Computed values

rev-vdW-DF2 predicts that atomic H adsorbed on Rh(100) has a shortest bond from adsorbate H to surface Rh of 1.76 Å.